We ran HISS on monoclinic Ca<sub>4</sub>Mg<sub>2</sub>CoRh<sub>3</sub> [C2] (remark: doubtful) and found that its energy relative to the composition-weighted average of Ca<sub>2</sub>MgRh<sub>2</sub> and Ca<sub>2</sub>MgCo<sub>2</sub> in their Immm forms is -40.77 meV atom⁻¹.